DFT results

r²SCAN+rVV10 run on Nd-substituted AlN in the layered hexagonal phase, kept flat, with Nd at 25% cation-site occupancy, σ = 0, single SQS configuration, Al36Nd12N48 (remark: not checked against measurements) finished: relative energy with respect to the wurtzite phase = 319.2 meV per formula unit
HSE06 on r²SCAN+rVV10 geometries run on Cd-substituted ZnO in the layered hexagonal phase, kept flat, with Cd at 25% cation-site occupancy, σ = 0, single SQS configuration, Zn36Cd12O48 (remark: not checked against measurements) finished: relative energy with respect to the wurtzite phase = 120.7 meV per formula unit
r²SCAN+rVV10 run on zb-GaN:Zn,Ta with Zn on 33.3% and Ta on 16.7% of cation sites, σ = 0, single SQS configuration, Ga24Zn16Ta8N48 (remark: not checked against measurements) finished: relative energy with respect to the wurtzite phase = 34.7 meV per formula unit
DFT (LDA) run on zinc blende Ga0.75Sc0.25N with In on 16.7% of the cation sites, stress-free, one quasi-random Ga28Sc12In8N48 cell (remark: not checked against measurements) finished: relative energy with respect to the wurtzite phase = 41.2 meV per formula unit
DFT (LDA) run on sphalerite-structure AlN:Yb (25 at.% of cations), σ = 0, single SQS configuration, Al36Yb12N48 (remark: not checked against measurements) finished: relative energy with respect to the wurtzite phase = 105.6 meV per formula unit
DFT-PBEsol run on zb-AlN:Zn,Ti with Zn on 25% and Ti on 25% of cation sites, σ = 0, single SQS configuration, Al24Zn12Ti12N48 (remark: not checked against measurements) finished: relative energy with respect to the wurtzite phase = 34.5 meV per formula unit
DFT (LDA) run on cubic zinc-blende Al0.75Sc0.25N with Ge substituted on 6.25% of the cation sites and 2.08% of the cation sites left vacant for charge compensation, σ = 0, single SQS configuration, Al32Sc12Ge3N48 (remark: not checked against measurements) finished: relative energy with respect to the wurtzite phase = 97.4 meV per formula unit
DFT-PBEsol run on layered hexagonal GaN co-doped with 25 cat% Zn and 25 cat% Ti, held flat, σ = 0, single SQS configuration, Ga24Zn12Ti12N48 (remark: not checked against measurements) finished: relative energy with respect to the wurtzite phase = 211.6 meV per formula unit
DFT-PBEsol run on layered hexagonal (held flat) Al0.75Sc0.25N with Gd on 12.5% of the cation sites, stress-free, one quasi-random Al30Sc12Gd6N48 cell (remark: not checked against measurements) finished: relative energy with respect to the wurtzite phase = 95.3 meV per formula unit
r²SCAN+rVV10 run on zb-GaN:Li,Zr with Li on 4.17% and Zr on 8.33% of cation sites, σ = 0, single SQS configuration, Ga42Zr4Li2N48 (remark: not checked against measurements) finished: relative energy with respect to the wurtzite phase = 50.1 meV per formula unit
DFT-PBEsol run on GaN in the NaCl (B1) structure containing 4.17% magnesium and 4.17% hafnium on the metal sites, σ = 0, single SQS configuration, Ga44Mg2Hf2N48 (remark: the same calculation in r2SCAN+rVV10 missed its lab check) finished: relative energy with respect to the wurtzite phase = 728.1 meV per formula unit
DFT-PBEsol run on layered hexagonal (held flat) AlN with Ga on 83.3% of the cation sites, stress-free, one quasi-random Ga40Al8N48 cell (remark: not checked against measurements) finished: relative energy with respect to the wurtzite phase = 437.6 meV per formula unit
DFT (r2SCAN) run on sphalerite-structure GaN:Sc (33.3 at.% of cations), σ = 0, single SQS configuration, Ga32Sc16N48 (remark: not checked against measurements) finished: relative energy with respect to the wurtzite phase = 30.2 meV per formula unit
DFT (r2SCAN) run on layered hexagonal (held flat) ZnO with Be on 33.3% of the cation sites, stress-free, one quasi-random Zn32Be16O48 cell (remark: not checked against measurements) finished: relative energy with respect to the wurtzite phase = 205.1 meV per formula unit
DFT-PBEsol run on layered hexagonal AlN co-doped with 12.5 cat% Mg and 12.5 cat% Si, held flat, σ = 0, single SQS configuration, Al36Mg6Si6N48 (remark: not checked against measurements) finished: relative energy with respect to the wurtzite phase = 184.8 meV per formula unit
HSE06 on r²SCAN+rVV10 geometries run on layered hexagonal AlN (layers constrained to be planar) co-doped with 8.33% Zn on the cation sublattice and 8.33% O on the anion sublattice, σ = 0, single SQS configuration, Al44Zn4N44O4 (remark: not checked against measurements) finished: relative energy with respect to the wurtzite phase = 222.9 meV per formula unit